Calculations on As2 Mn1 Pd1 Sr1 [I-4m2] with r2SCAN yield a net spin moment of 0.77 μ_B/atom.